First-principles data

We ran hybrid DFT (HSE06) on AgZnPO4 in I-4 and found that its calculated minimum direct band gap is 4.422 eV.
We ran PET-OMat-S (machine-learned potential) on Ba4Sr2Te3S3 in Cm and found that its atomic volume is 36.9 Å³ per atom.